Calculations on MoCp2Cl2 adsorbed on Mo(110) precovered with 11.4 Si per nm² (1.75 nm² cell) with rev-vdW-DF2 (remark: the surface itself rearranges) yield a nearest surface Si distance from adsorbate Cl of 2.28 Å, a max. Mo-C bond length (adsorbate) of 2.40 Å, a max. C-C bond length (adsorbate) of 1.44 Å and a max. Mo-Cl bond length (adsorbate) of 2.57 Å.